DFT results

crystal	system	theory	remark	metastable E(0/-) - E_VBM [eV]	metastable E_CBM - E(0/-) [eV]
m-O2Zr	complex formed by an yttrium dopant on a zirconium site and a gallium dopant on a zirconium site	HSE06 hybrid DFT	the host may rearrange around Ga_Zr–Y_Zr(0)	1.76	3.45